DFT results

compound; space group; case; functional; work function [eV]; experimental value
Ca3Zn4; No. 71; (010) face, 4.4 Å film; r²SCAN+rVV10; 3.07; -
MgPd8; No. 139; (100) face, 16.5 Å film; DFT-HSE06; 4.66; -
Ti4CuSi4; C2/m; (010) surface, 5.4 Å film; DFT-HSE06; 3.99; -
Sc3Ir2Cu; P4/mmm; (110) surface, 4.4 Å film; r²SCAN+D3(BJ)+SOC; 3.62; -
Sn3GeS4Se4; -; As substituting for S (site 3 of 4) in a sheet, 1 in 12; optPBE-vdW; 6.18; -
ZrTiN; Pmmn; (100) surface, 9.5 Å film; DFT-PBEsol; 2.95; -
BaNiO2; -; film with its surfaces parallel to the (100) planes, about 14 Å thick, with Se for the outermost O; optPBE-vdW; 3.94; -
Ti3MoNi2; No. 123; (110) face, 6.6 Å film; DFT-HSE06; 4.33; -
SrCa3Zn2; No. 99; (110) face, 10.5 Å film; DFT-PBEsol; 2.92; -
Pt3Ni; -; film with its surfaces parallel to the (100) planes, about 8 Å thick; WC; 5.49; -
Ti2TaNb3; No. 2; (100) face, 10.4 Å film; vdW-DF-cx; 3.56; -
Ca2LaAg2Ge2; No. 166; (11-20) face, 6.8 Å film; r²SCAN+SOC; 3.30; -
MoPt2Si2Ge; -; film with its surfaces parallel to the (010) planes, about 9 Å thick (on the ordered crystal's own axes), with V for the outermost Si; HSE12s; 3.78; -
Ca2ScO3; Immm; (001) surface, 9.9 Å film; HSE03; 3.40; -
CoCuInBi; No. 26; (010) face, 5.5 Å film; BEEF-vdW; 4.50; -
Zr5Ru4Ni; No. 123; (110) face, 4.5 Å film; DFT-PBEsol; 3.98; -
CuAl5; Pmmm; (110) surface, 4.5 Å film; DFT (LDA); 4.44; -
RuPtZnAl; No. 216; (110) face, 17.0 Å film; rev-vdW-DF2; 5.11; -
Ta2WCu; -; (110) film, about 9 Å thick, with Pt for the outermost Cu; MS-B86bl; 4.74; -
MgCu3Zn2; -; film with its surfaces parallel to the (10-10) planes, about 11 Å thick, with Ni for the outermost Cu; DFT-HSE06; 4.10; -
Pt4Pd4Zn; No. 139; (100) face, 8.2 Å film; DFT-PBEsol; 5.09; -
VMo2; C2/m; (001) surface, 13.1 Å film; DFT-PBEsol; 4.65; -
NiAuIn2; P-3m1; (11-20) surface, 8.3 Å film; r²SCAN+SOC; 4.31; -
Ru; No. 166; (11-20) face, 4.0 Å film; DFT-HSE06; 4.21; Ru (hcp, P63/mmc): work function = 4.52 eV (photoelectric)
W2Mo8Cr; No. 12; (001) face, 13.4 Å film; DFT-PBEsol; 3.97; -
TiMo8; No. 139; (100) face, 9.4 Å film; HISS; 4.03; -
In5AsSb4; R-3m; (11-20) surface, 8.4 Å film; rev-vdW-DF2; 4.66; -
NaCl-type HoSb; -; (110) face, 4.3 Å film; DFT-PBEsol; 4.49; -
Pd6Au5In; Immm; (001) surface, 18.7 Å film; DFT-r2SCAN; 5.16; -
Sr2Cu; No. 140; (101) face, 10.3 Å film; DFT-r2SCAN; 2.53; -
MgScHfFe; P4mm; (110) surface, 8.6 Å film; r²SCAN+rVV10; 3.87; -
Zr3O2; No. 167; (10-11) face, 6.9 Å film; DFT-PBEsol; 2.96; -